First-principles data

formula & system & theory & remark & transition-state energy (relative to the separated reactants) [eV] & activation barrier (from the adsorbed state) [eV] & reaction energy (from the separated reactants to the adsorbed products) [eV] \\
\hline
amorphous SiO$_{2}$ surface with an OH density of 4.1 nm⁻² & reaction O-[C4H12NSi]* + MoF6 → O-MoF5* + [C4H12NSi]F at a full inhibitor layer of bis(dimethylamino)dimethylsilane (bound by SiMe2(NMe2)2 + H* → SiC4H12N* + C2H7N; 2.1 per nm²), 1.45 nm² cell & rev-vdW-DF2//r2SCAN+rVV10 & not checked against measurements; one patch of a glass that a learned potential made; the slab has a lower form & 1.56 & 2.16 & 0.27 \\